compound & symmetry & system & theory & remark & result & experiment \\
\hline
CaZn2(PO4)2 & P-1 & at 300 K & r²SCAN & - & lattice thermal conductivity 2.2 W/(m K); isotopically pure lattice thermal conductivity 2.2 W/(m K); lattice thermal conductivity in 100 nm grains 1.7 W/(m K); lattice thermal diffusivity 0.99 mm²/s; isochoric heat capacity 2.23 MJ/(m³ K); heat capacity weighted anharmonic linewidth percent of frequency 3.5 & - \\
InO$_8$V$_2$Y & I-4m2 & - & r²SCAN & - & nearest neighbours (V–O) 1.70 Å; nearest neighbours (In–O) 2.22 Å; nearest neighbours (Y–O) 2.24 Å & - \\
AgF$_6$Ni & P2$_1$/c & - & r2SCAN+U & - & mean phonon frequency (Ag) 197 cm-1; mean phonon frequency (Ni) 312 cm-1; mean phonon frequency (F) 291 cm-1 & - \\
Ag$_2$IF·H$_2$O & P2$_1$ & - & r2SCAN+rVV10 and r2SCAN & - & elastic constant (C44) 8.0 GPa; elastic constant (C55) 13.2 GPa; elastic constant (C66) 11.3 GPa; elastic constant (C15) -3.7 GPa; elastic constant (C25) 1.3 GPa; elastic constant (C35) -6.8 GPa & - \\
Cs2AgPbF6 & Fm-3m & - & r²SCAN & may be too low, without LO-TO splitting & highest phonon frequency 358 cm-1 & - \\
LiYbSb & Pnma & electrons & r2SCAN + spin-orbit coupling & The undoped crystal's own electrons and holes change the coefficient by 10 μV/K or more up to 10²¹ per cm³ at 300 K, up to 10²¹ at 600 K and up to 10²¹ at 900 K, and the second set's often at heavier doping and lower temperature too. Those values hang on the overlap, and on giving electrons and holes the same relaxation time. r2SCAN can close a real gap & highest power factor over relaxation time (300 K) 19 ×10¹⁰ W/(m K² s); highest power factor over relaxation time (600 K) 39 ×10¹⁰ W/(m K² s); highest power factor over relaxation time (900 K) 48 ×10¹⁰ W/(m K² s) & - \\
FeH$_2$KO$_6$P$_2$ & P6$_3$mc & - & r2SCAN+U & - & rms displacement along one axis at 298 K (K) 0.139 Å; rms displacement along one axis at 298 K (Fe) 0.087 Å; rms displacement along one axis at 298 K (H) 0.162 Å; rms displacement along one axis at 298 K (P) 0.083 Å; rms displacement along one axis at 298 K (O) 0.131 Å & - \\
scheelite-type KO$_4$Re & - & - & HSE06 & - & electronic permittivity 2.59; refractive index 1.61; birefringence 0.037; reflectance below the gap 0.055; electronic polarisability 8.40 Å³ per formula unit & refractive index 1.643 (tetragonal, at 589 nm) \\
NASICON-type O$_{12}$P$_3$RbSn$_2$ & - & p-type transport & r2SCAN + spin-orbit coupling & The holes are so heavy that they may hop rather than move in bands, which the calculation assumes & Seebeck coefficient at 600 K (doping 1e+18 per cm³) 829 μV/K; Seebeck coefficient at 600 K (doping 1e+19 per cm³) 630 μV/K; Seebeck coefficient at 600 K (doping 1e+20 per cm³) 432 μV/K; Seebeck coefficient at 600 K (doping 1e+21 per cm³) 232 μV/K & - \\
M-LiO$_8$Ta$_3$ & - & p-type transport & r2SCAN + spin-orbit coupling & - & Seebeck coefficient at 300 K (doping 1e+18 per cm³) 636 μV/K; Seebeck coefficient at 300 K (doping 1e+19 per cm³) 438 μV/K; Seebeck coefficient at 300 K (doping 1e+20 per cm³) 248 μV/K; Seebeck coefficient at 300 K (doping 1e+21 per cm³) 100 μV/K & - \\
Fe2TaTe3 & P21/m & - & r2SCAN+rVV10 & - & rms displacement along one axis at 0 K (Fe) 0.044 Å; rms displacement along one axis at 0 K (Ta) 0.033 Å; rms displacement along one axis at 0 K (Te) 0.037 Å & - \\
NaPZn & P4/nmm & - & r²SCAN & - & mean phonon frequency (Na) 155 cm-1; mean phonon frequency (Zn) 133 cm-1; mean phonon frequency (P) 240 cm-1 & - \\
A-site-ordered perovskite BaCo$_2$LaO$_6$ & - & - & r²SCAN & - & formation energy -2.2 eV per atom & - \\
Cs$_2$MnTe$_2$ & Ibam & - & r2SCAN+rVV10 & - & vibrational free energy (50 K) 13 meV/atom; vibrational free energy (100 K) 3 meV/atom; vibrational free energy (200 K) -34 meV/atom; vibrational free energy (298 K) -82 meV/atom; vibrational free energy (600 K) -274 meV/atom; vibrational free energy (1000 K) -589 meV/atom & - \\
Al$_2$Cs$_2$O$_{10}$Si$_3$ & Fdd2 & conduction electrons & r2SCAN + spin-orbit coupling & - & Seebeck coefficient at 300 K (doping 1e+18 per cm³) -392 μV/K; Seebeck coefficient at 300 K (doping 1e+19 per cm³) -203 μV/K; Seebeck coefficient at 300 K (doping 1e+20 per cm³) -63 μV/K & - \\
pekovite (B$_2$O$_8$Si$_2$Sr) & - & - & r²SCAN & - & mean linear thermal expansion (100 K) 1.8 ppm/K; mean linear thermal expansion (200 K) 3.5 ppm/K; mean linear thermal expansion (300 K) 4.6 ppm/K; mean linear thermal expansion (400 K) 5.4 ppm/K; mean linear thermal expansion (500 K) 6.0 ppm/K; mean linear thermal expansion (700 K) 6.6 ppm/K & - \\